Computed values

CaGe2O5 (space group Pbam), Bi_Ca, 1 out of 4
functional: DFT-PBEsol
energy of substitution: 6.21 eV